Computed values

PBEsol predicts that ZrVTe₈ (zirconium vanadium telluride) [P422] (uniaxial [110] strain of +1%) has an average DOS within approximately ±0.2 eV of the Fermi level of 0.391 states/eV per atom, a degree of spin polarisation around EF of 17.62 %, a largest on-site spin moment of 0.609 μ_B, an E_strained − E_unstrained of 0.721 meV/atom and a uniaxial stress (tension positive) of 0.700 GPa.
LDA gives K₂AgBr₃ (potassium silver bromide) [P3̄m1] a bulk modulus K of 30 GPa.